Calculated properties

Task: estimate the B1WC result for As₃Mg₂Na₄SbZn₂ (No. 42).
Answer: calculated E_gap 1.03 eV

Task: estimate the HSE result for O₂Si (No. 5) (-1.5% uniaxial strain along [100]).
Answer: calculated E_gap 7.56 eV
In experiments on unstrained O2Si (phase not stated), the band gap is 9.0 eV (300 K).

Q: What does HSE give for AgIrSc₂ (No. 123)?
A: The electronic DOS in a window of about ±0.2 eV centered on the Fermi energy is 0.469 states/eV per atom, the average band velocity magnitude at EF is 5.933 10⁵ m/s, the Hill shear modulus is 54.94 GPa, the polycrystalline Young's modulus (Hill) is 144.6 GPa, the elastic stiffness coefficient c11 is 221.8 GPa and the elastic stiffness coefficient c12 is 83.87 GPa.

Task: estimate the GGA-PBEsol result for B₂NP (No. 156) (remark: doubtful: the gap is so narrow that the bands may be crossed or inverted).
Answer: calculated minimum vertical band gap 0.907 eV

Q: What does SevenNet-l3i5 (machine-learned potential) give for MgTiIrGa (F-43m)?
A: The elastic stiffness coefficient c11 is 124.3 GPa, the elastic stiffness coefficient c12 is 154.8 GPa and the elastic stiffness coefficient c44 is 92.08 GPa.

Task: estimate the SevenNet-0 (machine-learned potential) result for CsNaO₂Zn (No. 15).
Answer: Hill shear modulus 20.23 GPa, polycrystalline Young's modulus (Hill) 53.45 GPa, Poisson's ratio (Voigt–Reuss–Hill average) 0.321, longitudinal wave speed cL in a polycrystal 3.982 km/s, polycrystalline transverse sound velocity 2.045 km/s and Debye characteristic temperature from elastic data 263.2 K

Task: estimate the GGA-PBEsol result for CsScSe₂ (No. 164).
Answer: incompressibility 42 GPa

Q: What does r²SCAN give for ThSi2-type YSi2 (I41/amd) (+3% uniaxial strain along [100])?
A: The electronic DOS in a window of about ±0.2 eV centered on the Fermi energy is 0.438 states/eV per atom, the strain energy is 3.035 meV per atom and the longitudinal stress in uniaxial tension (+) or compression (−) is 1.051 GPa.

Task: estimate the HSE result for Ir₂MgSn₂ (No. 164) (+1.5% biaxial strain in the (11-20) plane).
Answer: calculated E_gap 0.00 eV

Task: estimate the r²SCAN+D3(BJ) result for Se₂Te (No. 12) (-3% biaxial strain in the (100) plane).
Answer: calculated minimum vertical band gap 1.136 eV

Task: estimate the DD-r²SCANH result for W2Mo2Te3S3Se2 (Pm).
Answer: calculated E_gap 1.18 eV

Q: What does GGA-PBEsol give for Hg₂Se₄TeZn₃ (No. 160) (+0.5% biaxial strain in the (0001) plane) (remark: without LO-TO splitting)?
A: The highest phonon wavenumber at q = 0 (without LO–TO splitting) is 224 cm-1.

Task: estimate the rev-vdW-DF2 result for BrCaS₂Sb (No. 12).
Answer: polycrystalline transverse sound velocity 2.221 km/s and Debye characteristic temperature from elastic data 246.4 K

Task: estimate the r²SCAN+rVV10 result for Nb₂ReS₂Se₄ (No. 156).
Answer: min. optical phonon freq. at Γ (imag. as negative) 23.30 cm-1

Q: What does r²SCAN give for CFe₂Si₂Y₂ (No. 12) (at 1.5 GPa)?
A: The a is 10.49 angstrom, the unit cell dimension b is 3.903 angstrom, the lattice parameter c is 6.708 angstrom, the volumetric mass density is 5.608 g/cc, the ⟨dNN⟩ is 2.135 angstrom and the d_min(Y–first shell) is 2.556 angstrom.

Task: estimate the BEEF-vdW result for InNdOSe₂ (No. 129) (at 3 GPa).
Answer: total magnetic moment per atom 0.60 μB per atom

Q: What does GGA-PBEsol give for Co₂P₂Zr (No. 164) (remark: without LO-TO splitting)?
A: The highest phonon wavenumber at q = 0 (without LO–TO splitting) is 417 cm-1.

Task: estimate the LDA result for Ag₃As₄LiSr₄ (No. 121).
Answer: V/N 22.6 A^3/atom

Task: estimate the DD-RSH-CAM result for Mg4ZnCdS6 (C2/m) (at 5 GPa).
Answer: calculated minimum vertical band gap 3.305 eV

Q: What does r²SCAN+D3(BJ) give for ordered InP₀.₂₅As₀.₇₅ (No. 25)?
A: The V/N is 27.4 A^3/atom.

Task: estimate the HSE result for AlScZr (No. 107).
Answer: formation energy -0.35 eV/atom

Task: estimate the GGA-PBEsol result for CN₂Ta₃V₃ (No. 156).
Answer: incompressibility 261 GPa

Task: estimate the r²SCAN result for CHf₂N (No. 129).
Answer: a 3.238 angstrom, lattice parameter c 9.203 angstrom, volumetric mass density 13.18 g/cc and ⟨dNN⟩ 2.251 angstrom

Q: What does HSE give for Cd₃MgSSe₃ (No. 160) (+2% biaxial strain in the (0001) plane, other dimensions held)?
A: The calculated E_gap is 1.77 eV.

Task: estimate the rev-vdW-DF2 result for N₂O₂Pt (No. 166) (at 2 GPa).
Answer: calculated minimum vertical band gap 2.197 eV

Q: What does GGA-PBEsol give for Ag₃KNa₂PSb (No. 160)?
A: The formation energy is -0.28 eV/atom.

Q: What does GGA-PBEsol give for ZnSn (C2/m)?
A: The volumetric mass density is 7.211 g/cc, the ⟨dNN⟩ is 2.830 angstrom, the a is 6.084 angstrom, the unit cell dimension b is 3.534 angstrom, the lattice parameter c is 4.422 angstrom and the β (conventional cell) is 116.9 degrees.

Task: estimate the r²SCAN result for B₈MgTa₃ (No. 191).
Answer: V/N 9.3 A^3/atom

Task: estimate the HSE12s result for InMoZn₂ (No. 123) (remark: doubtful).
Answer: average band velocity magnitude at EF 5.886 10⁵ m/s

Q: What does HSE give for AsBa₄BrSe₂ (No. 10) (on the lattice of Ba4AsSe2Cl)?
A: The calculated E_gap is 1.08 eV.

Q: What does HSE give for Ir₂LaP₂Sr (No. 164)?
A: The calculated E_gap is 0.00 eV.

Q: What does optPBE-vdW give for Cu₂Ga₂Se₅Zn (No. 8)?
A: The V/N is 23.3 A^3/atom.